Computed values

1. β-Si3N4(0001) slab terminated by 6.0 NH2 and 6.0 NH per square nanometer of surface, B atom (in BCl2; bonded to 2 Cl, and to N of the surface) of the adsorbed product of the step N-H* + BCl3 → N-BCl2* + HCl, adsorbate coverage of 0.67 per nm²: HSE06 ΔSCF on r2SCAN+rVV10 geometries (remark: its lab check passed, but had no case like this; the product may have lower forms; less sure, as electrons probably drifted into a level that the hole pulls down) core-level B 1s binding energy (from the vacuum level of the adsorbate-free surface, calibrated to one measured line) 196.20 eV
2. SiBrI adsorbed on Si-terminated C49-TiSi2(021) (axes a < c < b): rev-vdW-DF2 net Bader charge on the adsorbate -0.40 e, work function change on adsorption (one adsorbate per 1.36 nm²) -0.20 eV, highest harmonic wavenumber of the adsorbate 443 cm-1
3. Si0.5Ge0.5(100)-(2×1), with one H on each dimer atom, etch step (*Ge)2SiF2 + HF(g) + H2O(g) → (*Ge)SiF3 + *GeH + H2O(g) (HF breaking the Si-Ge back bond, with H2O as the proton's relay; once the site has reacted with 1 HF), at a site where one Si atom starts bonded to F at 1.60, F at 1.60, Ge at 2.37, Ge at 2.37 Å, 1.22 nm² cell: HSE06-D3(BJ)//r2SCAN+rVV10 (remark: r2SCAN+rVV10 missed its lab check on barriers; a higher saddle may lie on the way; one random arrangement of the alloy; the saddle covers only a later part of the step) activation barrier (from the adsorbed state) 1.19 eV, transition-state energy (relative to the separated reactants) 0.44 eV
4. gaseous ZnEt(OiPr)⁻, doublet, anion of: ethyl(isopropoxo)zinc: ωB97X-D3(BJ) (remark: the ion is at best metastable) Hirshfeld charge on the Zn atom 0.02 e, Hirshfeld charge on the ethyl ligand -0.42 e, Hirshfeld charge on the isopropoxo ligand -0.60 e, Hirshfeld spin population on the Zn atom 0.72, Hirshfeld spin population on the ethyl ligand 0.15, Hirshfeld spin population on the isopropoxo ligand 0.13
5. non-crystalline In-Zn oxide of metal composition In:Zn = 1:3, In atom (bonded to 6 O; 3.83 Å from the defect) at an O vacancy holding two H (charge +2; as one H on metal and a hydroxyl; the missing O was bonded to 2 In and 2 Zn; nearest metals Zn at 1.8 Å, Zn at 2.3 Å, In at 2.5 Å, In at 2.6 Å and Zn at 2.8 Å): r2SCAN (remark: such values missed their lab check, which had only other elements; a learned potential made the glass) quadrupole coupling C_Q of ¹¹⁵In -80 MHz, field-gradient asymmetry η 0.83
6. amorphous SiO2 network averaging 1/6 OH group per Si atom (model stoichiometry Si36O75H6), reaction Si-OH + HCl → Si-Cl + H2O of one molecule with one Si-OH bond, bond with min. ETS among those tested: PBE0-D3(BJ) on r2SCAN+rVV10 geometries (remark: barely checked against measurements; the glass is a bond-switching model; probably about 0.2 eV too low, to judge by coupled cluster on molecules) activation barrier (from the molecule's lowest state beside the bond) 0.93 eV
7. hafnium disilicide in #63, N substituting for Si in an off-center position, Si site, Wyckoff 4c, nearest neighbor Si, dNN = 2.39 Å: r2SCAN (remark: not checked against measurements) formation energy relative to that of N's most stable site (extreme Hf-rich limit, where a native defect costs no energy) 0.00 eV, formation energy relative to that of N's most stable site (extreme Si-rich limit, where a native defect costs no energy) 1.24 eV, formation energy relative to that of N's most stable site (chemical potentials midway between their two extremes) 0.05 eV
8. clean MgO(100) surface, surface Mg atom (bonded to 5 O, and to O of the adsorbate; 0.1 Å above the adsorbate-free surface's top heavy atom) beside intact adsorbed MeOH, adsorbate coverage of 0.71 per nm²: HSE06 ΔSCF on r2SCAN+rVV10 geometries core-level Mg 2p3/2 binding-energy shift (relative to the substrate's own line) 0.64 eV
9. third transition state in the aqueous oxidation of the Ge-Ge bond of GeH(GeH3)(OH)-GeH3 (a cluster model of germanium) by peracetic acid, 3 further explicit waters, etchant at 1 mol/L, multistep oxidation; at this point: Ge-O forms, Ge-Ge breaks and O-O breaks: ωB97M-V/SMD//B3LYP-D4 (remark: probably too high, as this functional overestimates saddles with a long O-O bond) Ge-Ge Wiberg bond order (bond to the leaving group) 0.67, intrinsic atomic orbital charge on the central Ge 0.66 e, intrinsic atomic orbital charge on the leaving Ge 0.34 e
10. silver, Co–vacancy pair (Co_Ag–V_Ag), at the energy minimum of the migration path: PBEsol local moment on the solute 1.7 μB, change in the total moment from the defect 1.5 μB
11. the aqueous conversion of [Ce(C2O4)(OH)(H2O)4] (distorted capped trigonal prismatic, doublet, ligand bound by 2 carboxyl O) to [Ce(C2O4)(OH)(H2O)5] (dodecahedral, doublet, ligand bound by 2 carboxyl O), balanced by liquid water; ligand, in any protonation state: oxalate: PBE0-D3(BJ)/SMD//B3LYP-D4 with no outer waters (remark: not checked against measurements; a structure keeps a stray imaginary mode) standard Gibbs energy change at 25 °C 9.9 kJ/mol
12. Hf0.75Zr0.25O2:Al (Pca2₁, 12.5% cation-site substitution, 3.12% of O sites vacant for charge balance), stress-free, one Hf21Zr7Al4O62 SQS, monodomain, 1 = long axis, 3 = polarization direction with fluorite as the nonpolar reference: LDA (remark: not checked against measurements) elastic constant C44 80 GPa, elastic constant C55 55 GPa, elastic constant C66 102 GPa
13. m-hafnia, Si-H pair (Si_Hf–H_i), charge 0, spin 1/2, about C1 symmetry, nucleus: Hf with 7 O at 2.04 to 2.24 Å, 3.37 Å from the atom with the most spin: PBEsol on HSE06 geometries (remark: this charge is never the stable one; the isotropic part lacks core polarization) isotropic ¹⁷⁷Hf hyperfine coupling a 12.3 MHz, axial ¹⁷⁷Hf hyperfine coupling b (A∥ = a + 2b) 0.94 MHz
14. iridium in #225, unsupported (100) film with a thickness of 0.77 nm, made, 4 atomic layers thick, top surface covered by an ordered nitrogen overlayer at 6.7 atoms nm⁻²: RPBE on rescaled r2SCAN geometries (remark: this method missed its lab check on elements' work functions) work function (mean of the top and bottom faces) 5.26 eV
15. alpha-Al2O3 in R-3c, Ge on Al's site next to a vacancy of Al, charge +1, spin 3/2, about C3 symmetry, nucleus: Al with 6 O at 1.85 to 1.97 Å, 4.0 Å from the atom with the most spin, mean of 3 alike: HSE06 (remark: a state with opposed spins is lower; the ground state is unsure) quadrupole coupling eQVzz/h of ²⁷Al 3.08 MHz, field-gradient asymmetry η 0.66, net spin on the atom (in its Voronoi cell) 0.006 electrons, net s spin on the atom (in its PAW sphere) 0.001 electrons, net p spin on the atom (in its PAW sphere) 0.003 electrons, net d spin on the atom (in its PAW sphere) 0.002 electrons
16. titanium in #194, Ag hopping between interstitial positions: r2SCAN (remark: this method missed its lab check) energy of the highest saddle above the substitutional guest 3.07 eV
17. gas-phase dissociative ionization e⁻ + Ag(PMe3) → Ag⁺ + PMe3 + 2 e⁻: CCSD(T)//ωB97X-D3(BJ) (remark: not checked against measurements) thermochemical threshold energy at 0 K 8.08 eV
18. amorphous In-W-Zn oxide (In:W:Zn = 3:1:2): r2SCAN (remark: a learned potential made the glass; not checked against measurements) mean electron effective mass 0.352 m_e, electronic dielectric constant 4.36, density 6.67 g/cm³
19. an adlayer of atomic H on Co/Si-terminated CoSi(100), 1.17 nm² cell: rev-vdW-DF2 work function (0.9 per nm²) 4.83 eV, mean Bader charge per adsorbate (0.9 per nm²) -0.46 e, work function (7.7 per nm²) 4.93 eV, mean Bader charge per adsorbate (7.7 per nm²) -0.28 e, work function (10.2 per nm²) 4.95 eV, mean Bader charge per adsorbate (10.2 per nm²) -0.25 e
20. originally adsorbate-free Ge(100) with buckled dimer rows in p(2×2) order, with 18.8 O nm⁻² added by adsorption, 1.28 nm^2 surface supercell: r2SCAN+rVV10 (remark: a rebuilt layer, which a real surface needn't reach; this method missed its lab check on level shifts) highest occupied level of the slab (relative to vacuum) -6.09 eV, lowest unoccupied level of the slab (relative to vacuum) -4.64 eV
21. amorphous MoO3 slab with a surface OH density of 4.1 per nm², modeling the native oxide on molybdenum, reaction SiMe2(NMe2)2 → SiC6H18N2(H)* (in which the surface's O-H bond parts, with what it took from the surface in brackets; SiMe2(NMe2)2 = bis(dimethylamino)dimethylsilane), simulation cell cross-section 1.46 nm²: optB88-vdW//r2SCAN+rVV10 (remark: not checked against measurements; one patch of a glass that a learned potential made) reaction energy (from the separated reactants to the adsorbed products) -1.83 eV
22. planar-constrained hexagonal h-Al0.75Sc0.25N with 16.7% of the cations replaced by Ga, in-plane cell vectors of the wurtzite phase's (0001) plane scaled by +2% biaxial strain, one special quasi-random Al28Sc12Ga8N48 cell: HSE06 on r2SCAN+rVV10 geometries (remark: this method missed its lab check) calculated band gap (counting any defect levels) 3.02 eV
23. clean Si(111)-2×2 with adatoms, band of the bend of SiH bonded to three Si (2 modes per cell) at the reacting site after the step GeH4(g) → GeH3* + H* (at an adatom and the nearest rest atom (bare Si and bare Si)), supercell cross-section 1.5 nm²: r2SCAN+rVV10 (remark: not checked against measurements; this method's intensities are noisy on Si and Ge, and weak ones by twofold or more; the product may have lower forms) infrared intensity (per cell, field normal to the surface) 0.0 km/mol
24. TaRuSi in #46, relaxed using the r2SCAN functional, c the shortest axis and b the longest: HSE06 + Boltzmann transport with a constant mean free path (remark: not checked against measurements) transverse orbital magnetoresistance Δρ/ρ (averaged over three axes, with field times mean free path at 100 T nm) 2.2 %, transverse orbital magnetoresistance Δρ/ρ (averaged over three axes, with field times mean free path at 1000 T nm) 78 %, longitudinal orbital magnetoresistance Δρ/ρ (averaged over three axes, with field times mean free path at 100 T nm) 0.56 %, longitudinal orbital magnetoresistance Δρ/ρ (averaged over three axes, with field times mean free path at 1000 T nm) 14 %